{"compound": "Ba3SiO5", "space_group": "I4/mcm", "method": "r²SCAN+rVV10", "theoretical density [g/cm³]": 5.84, "E_compound − E_competing phases [meV/atom]": -10, "cohesive energy [eV/atom]": 6.09}
{"compound": "Sn3Se4", "space_group": "R-3m", "method": "optB86b-vdW", "theoretical density [g/cm³]": 5.98, "E_compound − E_competing phases [meV/atom]": 12, "electronic DOS g(E_F) [per eV per atom]": 0.48}
{"compound": "Hf₃GeN", "space_group": "Cmcm", "method": "r²SCAN+rVV10", "theoretical density [g/cm³]": 12.93, "E_compound − E_competing phases [meV/atom]": -18, "cohesive energy [eV/atom]": 7.05, "electronic DOS g(E_F) [per eV per atom]": 0.40}
{"compound": "TeO2", "space_group": "P212121", "method": "r²SCAN+rVV10", "theoretical density [g/cm³]": 5.83, "E_compound − E_competing phases [meV/atom]": -59, "cohesive energy [eV/atom]": 3.85, "lab value": "TeO2 (P41212): cohesive energy 241.8 kcal/mol; TeO2 (paratellurite, P41212): density 5.99 g/cm³ (298 K)"}
{"compound": "La₂TcFeSi₂", "space_group": "P4̄m2", "method": "r²SCAN", "theoretical density [g/cm³]": 6.36, "E_compound − E_competing phases [meV/atom]": 45, "cohesive energy [eV/atom]": 5.23, "electronic DOS g(E_F) [per eV per atom]": 0.50}
{"compound": "CaFe2O4-type SrY₂O₄", "method": "r²SCAN", "theoretical density [g/cm³]": 5.35, "E_compound − E_competing phases [meV/atom]": -11, "cohesive energy [eV/atom]": 6.68, "lab value": "density 5.28 g/cm³ (polycrystal, 298 K, 98.8% dense, geometric measurement)"}
{"compound": "ordered Ga₀.₇₅Al₀.₂₅P", "space_group": "P4̄3m", "method": "r²SCAN+rVV10", "theoretical density [g/cm³]": 3.70, "E_compound − E_competing phases [meV/atom]": 3, "cohesive energy [eV/atom]": 3.94}
{"compound": "SrBeF₄", "space_group": "P2₁/c", "method": "r²SCAN+rVV10", "theoretical density [g/cm³]": 3.96, "E_compound − E_competing phases [meV/atom]": -57, "cohesive energy [eV/atom]": 5.52}
{"compound": "SrBi₃", "space_group": "Pm3̄m", "method": "r²SCAN", "theoretical density [g/cm³]": 9.20, "E_compound − E_competing phases [meV/atom]": 55, "cohesive energy [eV/atom]": 2.64, "electronic DOS g(E_F) [per eV per atom]": 0.44}
{"compound": "anti-K2NiF4-type Ca₄As₂O", "method": "r²SCAN+rVV10", "theoretical density [g/cm³]": 3.46, "E_compound − E_competing phases [meV/atom]": -54, "cohesive energy [eV/atom]": 4.53}
{"compound": "Cs12Rb3Au4", "space_group": "Im-3m", "method": "r²SCAN", "theoretical density [g/cm³]": 2.78, "E_compound − E_competing phases [meV/atom]": 44, "cohesive energy [eV/atom]": 1.39, "electronic DOS g(E_F) [per eV per atom]": 1.34}
{"compound": "Na2Zn16Al", "space_group": "R3m", "method": "r²SCAN", "theoretical density [g/cm³]": 6.20, "E_compound − E_competing phases [meV/atom]": 43, "cohesive energy [eV/atom]": 1.59, "electronic DOS g(E_F) [per eV per atom]": 0.29}
{"compound": "Nb₃Pd", "space_group": "Pm3̄n", "method": "r²SCAN", "theoretical density [g/cm³]": 9.23, "E_compound − E_competing phases [meV/atom]": 25, "cohesive energy [eV/atom]": 6.01, "electronic DOS g(E_F) [per eV per atom]": 1.04}
{"compound": "MgNi2Sb", "space_group": "Fm-3m", "method": "r²SCAN", "theoretical density [g/cm³]": 7.67, "E_compound − E_competing phases [meV/atom]": 130, "cohesive energy [eV/atom]": 3.58, "electronic DOS g(E_F) [per eV per atom]": 0.39}
{"compound": "GeSb3Te6", "space_group": "R3", "method": "rev-vdW-DF2", "theoretical density [g/cm³]": 5.88, "E_compound − E_competing phases [meV/atom]": 140, "electronic DOS g(E_F) [per eV per atom]": 0.60}
{"compound": "ordered Mg₀.₂Cd₀.₈Te", "space_group": "I4̄m2", "method": "r²SCAN+rVV10", "theoretical density [g/cm³]": 5.37, "E_compound − E_competing phases [meV/atom]": 1, "cohesive energy [eV/atom]": 2.58}
{"compound": "K₂Hg₃Ge₂S₈", "space_group": "C2", "method": "r²SCAN+rVV10", "theoretical density [g/cm³]": 4.68, "E_compound − E_competing phases [meV/atom]": -17, "cohesive energy [eV/atom]": 3.10, "lab value": "K2Hg3Ge2S8 (orthorhombic, Aea2): density 4.674 g/cm³ (calculated from X-ray cell)"}
{"compound": "InNb₃O₉", "space_group": "P2₁", "method": "r²SCAN+rVV10", "theoretical density [g/cm³]": 5.75, "E_compound − E_competing phases [meV/atom]": 58, "cohesive energy [eV/atom]": 6.44}
{"compound": "Nb₂SnC MAX phase", "method": "r²SCAN", "theoretical density [g/cm³]": 8.26, "E_compound − E_competing phases [meV/atom]": -32, "cohesive energy [eV/atom]": 6.42, "electronic DOS g(E_F) [per eV per atom]": 0.41, "lab value": "density 8.4 g/cm³ (theoretical density from lattice parameters)"}
{"compound": "HfSe₂S", "space_group": "P1̄", "method": "r²SCAN+rVV10", "theoretical density [g/cm³]": 6.86, "E_compound − E_competing phases [meV/atom]": -6, "cohesive energy [eV/atom]": 5.06}
{"compound": "K2AsS3", "space_group": "C2/m", "method": "r²SCAN", "theoretical density [g/cm³]": 2.24, "E_compound − E_competing phases [meV/atom]": 24, "cohesive energy [eV/atom]": 3.17}
{"compound": "Ge₃Te₄", "space_group": "R3̄m", "method": "r²SCAN+rVV10", "theoretical density [g/cm³]": 6.35, "E_compound − E_competing phases [meV/atom]": 30, "electronic DOS g(E_F) [per eV per atom]": 0.59}
{"compound": "Y3PtO", "space_group": "Cmcm", "method": "r²SCAN", "theoretical density [g/cm³]": 7.67, "E_compound − E_competing phases [meV/atom]": 63, "cohesive energy [eV/atom]": 6.00, "electronic DOS g(E_F) [per eV per atom]": 0.67}
{"compound": "wurtz-stannite Cu₂CdSiSe₄", "method": "r²SCAN", "theoretical density [g/cm³]": 5.40, "E_compound − E_competing phases [meV/atom]": -2, "cohesive energy [eV/atom]": 3.43}